{"formula": "wurtzite gallium nitride", "sg": "#186", "case": "defect pair of substitutional calcium on the gallium site and substitutional aluminum on the gallium site (CaGa–AlGa), charge 0, spin 1/2, about C1 symmetry, nucleus: N with 4 Ga at 1.92 to 1.96 Å, 2.89 Å from the atom with the most spin", "xc": "HSE06", "smallest-magnitude principal value of the ¹⁴N hyperfine tensor [MHz]": 0.54, "¹⁴N HFC principal value Aii (second largest in magnitude) [MHz]": 0.55, "largest-magnitude principal value of the ¹⁴N hyperfine tensor [MHz]": 10.8, "core contribution to A_iso(¹⁴N) [MHz]": -3.38}
{"formula": "wurtzite AlN", "sg": "P63mc", "case": "O on N's site next to O on N's site, charge +1, spin 1/2, about Cs symmetry, nucleus: N with 4 Al at 1.88 Å, 3.59 Å from the atom with the most spin", "xc": "HSE06", "remark": "this charge is never the stable one", "smallest-magnitude principal value of the ¹⁴N hyperfine tensor [MHz]": 34.3, "¹⁴N HFC principal value Aii (second largest in magnitude) [MHz]": 34.5, "largest-magnitude principal value of the ¹⁴N hyperfine tensor [MHz]": 43.5, "core contribution to A_iso(¹⁴N) [MHz]": -2.28}